Compound	Symmetry	System	Functional	Substitution energy E_sub [eV]
TiMo3Te8	Pmm2	Sb_Te (site 3 of 4), 1 in 16	r2SCAN+rVV10	1.25
PdNiGa	P4/nmm	Ge_Ga, 1 in 8	r²SCAN	-0.12